compound & symmetry & functional & result \\
\hline
MoTe$_2$O$_7$ & P2$_1$/c & r2SCAN & electrons per atom (filled shells, O 2p) 4.9; band centre from the valence band top (filled shells, O 2p) -2.59 eV \\
WO$_3$ & P4/nmm & r2SCAN & field gradient Vzz (W) 23.7 ×10²¹ V/m²; field gradient's asymmetry (W) 0.00 \\
CuFe$_4$Nb & F$\bar{4}$3m & r2SCAN & site moments (Nb) -1.02 μB; site moments (Fe) 2.35 μB \\
HfTl$_2$Br$_2$Cl$_4$ & C2/m & r²SCAN+rVV10 shifted to the HSE06 gap & refractive index at long wavelengths 2.04; electronic permittivity 4.14; refractive index at 589 nm 2.10; birefringence at long wavelengths 0.014; birefringence at 589 nm 0.016; Abbe number 23 \\
GaAuY$_2$ & Amm2 & r2SCAN & electrons per atom (filled shells, Y 4d) 2.0; band centre from the Fermi level (filled shells, Y 4d) -2.09 eV; electrons per atom (filled shells, Au 5d) 9.5; band centre from the Fermi level (filled shells, Au 5d) -5.11 eV; electrons per atom (filled shells, Ga 4s) 1.2; band centre from the Fermi level (filled shells, Ga 4s) -6.27 eV \\
K2ZnSnSe4 & I-42m & r²SCAN+rVV10 & hole mass (in the ab plane) 0.83 m_e; hole mass (along c) 1.3 m_e \\
CsB$_7$O$_{12}$H$_2$ & C2/c & r2SCAN & quadrupole coupling size (H) 0.242 MHz; highest NQR line (H) 0.185 MHz \\
UIr2Si2 & I4/mmm & r2SCAN & electrons per atom (filled shells, U 6d) 2.8; band centre from the Fermi level (filled shells, U 6d) -3.71 eV; electrons per atom (filled shells, U 5f) 2.9; band centre from the Fermi level (filled shells, U 5f) -0.98 eV; electrons per atom (filled shells, Ir 5d) 8.0; band centre from the Fermi level (filled shells, Ir 5d) -4.03 eV \\